First-principles data

Within DD-PBE0 on HSE06 geometries, B on Si's site next to C on Si's site in 3C-SiC (F-43m) (3C polytype, charge 0, spin 1/2, about Cs symmetry, nucleus: Si with 4 C at 1.88 to 1.92 Å, 4.32 Å from the atom with the most spin) (remark: the isotropic part lacks core polarization) is found to have an isotropic ²⁹Si hyperfine coupling a of -11.3 MHz and an axial ²⁹Si hyperfine coupling b (A∥ = a + 2b) of -1.93 MHz.